Q: What does PBE+D3(BJ) give for VHf$_2$S$_6$ in C2/m?
A: The average volume per atom is 20.0 Å3/atom.